Simulation summary

crystal  symmetry  system  method  remark  minimum fluorine–boron separation within the combined coordination environment of F and its starting site [Å]  k_stretch(F–B) for the B closest to F among those adjacent to it or to its initial site [eV/Å²]  interatomic distance from F to each of its 2nd to 4th nearest B among the neighbours of F and of its original site [Å]  stretching constant k(F–B) for the 2nd–4th nearest B among atoms neighboring F or its starting site [eV/Å²]
zinc-blende BP  F-43m  F on P's site, charge +1, 1 unpaired electron, F relaxed off the site  HSE06  from a small supercell, whose images affect the defect strongly  1.46  14.3  2.47  -0.4